Calculated properties

r²SCAN+rVV10 with HSE06 band edges gives a hexagonal MgB2 (0001) contact on cubic Na2O (111), fit 2 (remark: this method failed a lab check: a barrier's change between two metals on one substrate) a Schottky barrier to the conduction band of 2.76 eV and a Schottky barrier to the valence band of 0.830 eV.
r²SCAN+rVV10 predicts that monoclinic Ba2ZnO3 (001) covered by orthorhombic GeS (100) has a separation work of 0.830 J m-2, a minimum interfacial distance of 1.85 Å and an interface dipole of 1.90 eV.
r²SCAN+rVV10 predicts that orthorhombic TaB (010) covered by tetragonal MoO2 (100), fit 2 has a separation work of 3.90 J m-2, a minimum interfacial distance of 2.00 Å and an interfacial contact potential of 1.88 eV.
r²SCAN+rVV10 gives cubic Cs2SnCl6 (110) covered by cubic Gd2O3 (110) a separation work of 0.307 J m-2, a minimum interfacial distance of 2.81 Å and an interface dipole of -0.578 eV.
r²SCAN+rVV10 predicts that hexagonal Ti3SiC2 (0001) covered by orthorhombic PtSi (100) has a separation work of 4.31 J m-2, a minimum interfacial distance of 2.39 Å and an interfacial contact potential of 0.319 eV.
r²SCAN+rVV10 predicts that orthorhombic SrCaGe (100) covered by hexagonal Ti (0001) has a minimum interfacial distance of 2.67 Å and an interface dipole of 3.01 eV.
r²SCAN+rVV10 predicts that hexagonal NiSb (10-10) covered by cubic ZrIr3 (100) has a separation work of 2.82 J m-2, a minimum interfacial distance of 2.48 Å and an interfacial contact potential of 0.0939 eV.
r²SCAN+rVV10 predicts that orthorhombic AlGaN2 (100) [wurtzite (11-20)] covered by rhombohedral Zr3O (0001) has a minimum interfacial distance of 2.25 Å and an interface dipole of 0.122 eV.
r²SCAN+rVV10 predicts that Fm-3m Ag(111) on R-3m Sb2Te2Se(0001) (remark: this method failed a lab check: work of separation) has a separation work of 0.765 J m-2.
r²SCAN+rVV10 with HSE06 band edges gives orthorhombic BaCl2 (001) covered by rhombohedral KNdTe2 (0001), fit 3 (remark: 4f levels left out) a band offset VBM(KNdTe2) − VBM(BaCl2) of 3.30 eV and a band offset CBM(KNdTe2) − CBM(BaCl2) of -1.36 eV.
r²SCAN+rVV10 gives tetragonal ZnGeP2 (101) covered by trigonal TiSe2 (0001) (remark: this method failed a lab check: work of separation) a separation work of 0.451 J m-2.
r²SCAN with HSE06 band edges predicts that an In3Ga gate on amorphous ZrO2 (remark: a learned potential made the glass; doubtful) has a Schottky barrier to the valence band of 3.86 eV.